Simulation summary

Crystal	System	Functional	Remark	Hafnium 4f7/2 ionisation energy referred to the vacuum level and calibrated against one measured line [eV]
HfO₂(-111) (monoclinic, hydroxylated, 2.3 terminal OH nm⁻² + 2.3 bridging OH nm⁻²)	surface Hf atom (bonded to 7 O; 1.9 Å below the surface's top heavy atom; one of 3 alike)	r²SCAN ΔSCF on r²SCAN+rVV10 geometries	its lab check passed, but had no case like this; its calibration, in a metal, may not carry over; less sure for a transition metal in a compound	21.28